First-principles data

According to r²SCAN + spin-orbit coupling, electrons as charge carriers in Cd2K2O3 (#14) has a 600 K Seebeck coefficient when doped to 1e+18 carriers per cubic centimeter of -409 uV/K, a 600 K Seebeck coefficient when doped to 1e+19 carriers per cubic centimeter of -219 uV/K and a 600 K Seebeck coefficient when doped to 1e+20 carriers per cubic centimeter of -77 uV/K.
According to PBEsol, Co13La (#226) has a 300 K current-weighted mean free path of conduction electrons of 16 nm and a current spin polarization (majority spin positive) of 94 %.
According to r²SCAN+U+rVV10, nickel dioxide (NiO2) (#186) has a root-mean-square displacement of Ni along one axis at 298 K of 0.075 Å and a root-mean-square displacement of O along one axis at 298 K of 0.084 Å.
According to r2SCAN, Sc2Ba3F12 (#127) has a percentage lattice strain Δa/a at 1% volume dilatation of 0.35 and a Δc/c_0 in percent at a ΔV/V_0 of 1% of 0.30.
According to r2SCAN, holmium monosilicate (Ho2SiO5) (#14) has a u_rms(O) along a at 298 K of 0.082 Å, an RMS atomic displacement (O, b axis, 298 K) of 0.079 Å and a 298 K rms displacement ⟨u_c²⟩^(1/2) of oxygen atoms of 0.083 Å.
According to r²SCAN + spin-orbit coupling, electrons as charge carriers in BiRbS2 (#166) (remark: The undoped crystal's own electrons and holes change the coefficient by 10 μV/K or more up to 10¹⁸ per cm³ at 900 K, and the second set's often at heavier doping and lower temperature too. Those values hang on the gap, and on giving electrons and holes the same relaxation time. r2SCAN usually makes a gap too narrow. HSE06 gives these bands a gap of 1.49 eV) has a (PF/τ)_max (300 K) of 4.0 ×10¹⁰ W/(m K² s), a (PF/τ)_max (600 K) of 11 ×10¹⁰ W/(m K² s) and a (PF/τ)_max (900 K) of 16 ×10¹⁰ W/(m K² s).
According to r2SCAN, W2O11P2 (#62) has a ⟨ħω_LO⟩ of 78 meV.
At the r2SCAN level, GaCu2BS4 (#82) (600 K) shows a κ_lat of 3.2 W/(m·K), a phonon thermal conductivity of the isotopically pure crystal of 3.2 W/(m·K), a lattice thermal conductivity at a crystallite size of 100 nm of 2.0 W/(m·K), a thermal diffusivity due to phonons of 1.3 mm²/s, a C_V per unit volume of 2.43 MJ/(m³ K) and a heat-capacity-weighted phonon–phonon linewidth in per cent of frequency of 4.4.
At the r²SCAN + spin-orbit coupling level, holes in SrP (#189) (remark: The undoped crystal's own electrons and holes change the coefficient by 10 μV/K or more up to 10¹⁹ per cm³ at 900 K, and the second set's often at heavier doping and lower temperature too. Those values hang on the gap, and on giving electrons and holes the same relaxation time. r2SCAN usually makes a gap too narrow. HSE06 gives these bands a gap of 1.12 eV) shows a 300 K Seebeck coefficient when doped to 1e+18 carriers per cubic centimeter of 485 uV/K, a 300 K Seebeck coefficient when doped to 1e+19 carriers per cubic centimeter of 293 uV/K, a 300 K Seebeck coefficient when doped to 1e+20 carriers per cubic centimeter of 128 uV/K and a 300 K Seebeck coefficient when doped to 1e+21 carriers per cubic centimeter of 35 uV/K.
At the r2SCAN level, MgZn3Se4 (I-42m) shows a pressure coefficient of the highest-frequency mode of 7.7 cm-1/GPa, a Grüneisen parameter γ_i of the highest-wavenumber mode of 1.59, a lowest Grüneisen parameter among modes from 50 cm-1 upward of -1.3 and a bulk modulus B of 61 GPa.
According to r2SCAN, In2BaF8 (#12) has a vibrational frequency with the highest IR intensity of 242 1/cm, an absolute infrared intensity of the most intense band of 609 km/mol, a total IR intensity of 2667 km/mol and a maximum polar LO phonon wavenumber of 487 1/cm.
At the r2SCAN level, AuLa (#63) shows a root-mean-square displacement of La along one axis at 298 K of 0.104 Å and a root-mean-square displacement of Au along one axis at 298 K of 0.111 Å.
At the r2SCAN level, Ga2Cr5Ti (#115) (300 K) shows a frequency at which the normalised accumulated lattice thermal conductivity reaches 50% of 113 1/cm and a frequency at which the normalised accumulated lattice thermal conductivity reaches 90% of 203 1/cm.
According to r2SCAN, Al4Mg2Si5O18 (#66) has a hull distance of 0.0 meV per atom, an atomization energy per atom of 6.32 eV/atom and a mass density of 2.50 g/cm³. Experiment gives it a density of 2.55 g/cm³ (α-cordierite).
At the r2SCAN level, CaSr2Ba3O6 (#12) shows a root-mean-square displacement of Ba along one axis at 298 K of 0.091 Å, a root-mean-square displacement of Sr along one axis at 298 K of 0.084 Å, a root-mean-square displacement of Ca along one axis at 298 K of 0.094 Å and a root-mean-square displacement of O along one axis at 298 K of 0.102 Å.
According to r2SCAN, arsenopyrite-type FeAsSe has a phonon cut-off frequency ν_max of 374 1/cm, a frequency of the highest longitudinal optical (LO) mode at the Γ point of 374 1/cm, a mean phonon frequency of 227 1/cm, a Debye temperature from the mean phonon frequency of 435 K, a largest phonon DOS gap of 0 1/cm and a vibrational zero-point energy of 42.2 meV per atom.